Computed values

We ran PET-MAD-S 1.6 (machine-learned potential) on AlMg2Ca3 in P4/mmm (remark: without LO-TO splitting) and found that its highest optical phonon frequency at Γ is 214 cm^-1.

We ran EAM (force field) on Pd2NiAu in R-3m (remark: without LO-TO splitting) and found that its highest optical phonon frequency at Γ is 235 cm^-1.

When ZnHg3MgTe5 in R3m is calculated with MACE-MPA-0+D3(BJ) (machine-learned potential) (remark: without LO-TO splitting), the highest optical phonon frequency at Γ is 254 cm^-1.

When YZr2N3 in P-3m1 is calculated with PET-MAD-S 1.6 (machine-learned potential) (remark: without LO-TO splitting), the highest optical phonon frequency at Γ is 495 cm^-1.

We ran PBEsol on BiSc5 in Cmmm (remark: without LO-TO splitting) and found that its highest optical phonon frequency at Γ is 216 cm^-1.

We ran PET-OMAD-S (machine-learned potential) on BiNa2Cs in P-3m1 (remark: without LO-TO splitting) and found that its highest optical phonon frequency at Γ is 159 cm^-1.

When Ti4SiC2S in P-6m2 is calculated with PBEsol (remark: without LO-TO splitting), the highest optical phonon frequency at Γ is 637 cm^-1.

We ran PET-OMat-S (machine-learned potential) on CuRh4Sc3 in R-3m (remark: without LO-TO splitting) and found that its highest optical phonon frequency at Γ is 260 cm^-1.